Calculated properties

α-cristobalite SiO$_{2}$(101) surface with 4.9 single silanol groups per nm², band of the twist of CH2 bonded to two C (mixed with the bend of CH bonded to two C and Ir; wag of CH2 bonded to two C; 5 modes per cell) at the reacting site after the step O-H* + Ir(EtCp)(cod) → O-Ir(cod)* + EtCpH (cod = 1,5-cyclooctadiene), simulation cell of 1.6 nm² by r²SCAN+rVV10 (remark: such values missed their lab check in r2SCAN+rVV10; the product may have lower forms) → harmonic wavenumber (intensity-weighted mean) 1209 cm-1, harmonic wavenumber with D in place of H 913 cm-1